DFT (r2SCAN) run on Heusler Ni₂MgSb, palladium replacing nickel, substituted fraction x = 1/16 finished: lattice parameter a = 6.140 angstrom, mean distance between the dopant and its 8 nearest neighbours = 2.707 angstrom, volume change per atom = 1.364 %
DFT (r2SCAN) run on Cs₃As₂Cl₉ (space group No. 164) finished: lattice parameter a = 7.450 angstrom, lattice parameter c = 9.035 angstrom